Simulation summary

Q: What does r²SCAN+D3(BJ) give for MgIn$_{2}$Se$_{3}$S in P1 (remark: doubtful: it includes the strain energy of another functional's geometry)?
A: The energy of mixing from MgIn2Se4 and MgIn2S4 in the I-4 structure is 1.935 meV/atom.